Simulation summary

crystal  case  method  remark  total ionisation cross section σ_ion for 70 eV electrons [Å²]  total ionisation cross section σ_ion for 100 eV electrons [Å²]  total ionisation cross section σ_ion for 200 eV electrons [Å²]  total ionisation cross section σ_ion for 500 eV electrons [Å²]  total ionisation cross section σ_ion for 1000 eV electrons [Å²]
gaseous SeCl(NHMe)  name: chloro(methylamido)selenium  binary-encounter-Bethe (BEB) theory on G0W0 levels//ωB97X-D3(BJ)  not checked against measurements  13.4  12.8  9.84  5.63  3.37
gaseous Y(NH2)(OEt)2  name: amidodiethoxoyttrium  binary-encounter-Bethe (BEB) theory on G0W0 levels//ωB97X-D3(BJ)  not checked against measurements  23.7  23.2  18.7  11.1  6.72
gaseous WSCl  name: chlorosulfidotungsten  binary-encounter-Bethe (BEB) theory on G0W0 levels//ωB97X-D3(BJ)  not checked against measurements  13.0  12.3  9.33  5.31  3.18
gaseous Si(O)H  name: hydridooxosilicon  binary-encounter-Bethe (BEB) theory on G0W0 levels//ωB97X-D3(BJ)  not checked against measurements  5.34  5.18  4.12  2.42  1.47
gaseous Cr(acac)3  name: tris(acetylacetonato)chromium  binary-encounter-Bethe (BEB) theory on G0W0 levels//ωB97X-D3(BJ)  not checked against measurements  52.7  52.2  42.6  25.7  15.7
gaseous GaMe3(OH2)  name: aquatrimethylgallium  binary-encounter-Bethe (BEB) theory on G0W0 levels//ωB97X-D3(BJ)  not checked against measurements  15.9  15.6  12.6  7.63  4.74
gaseous HSCH2CH2SH  name: 1,2-ethanedithiol  binary-encounter-Bethe (BEB) theory on G0W0 levels//ωB97X-D3(BJ)  not checked against measurements  14.1  13.4  10.2  5.75  3.43
gaseous Sn(nBu)Cl2  name: butyldichlorotin  binary-encounter-Bethe (BEB) theory on G0W0 levels//ωB97X-D3(BJ)  not checked against measurements  22.9  21.8  16.6  9.48  5.67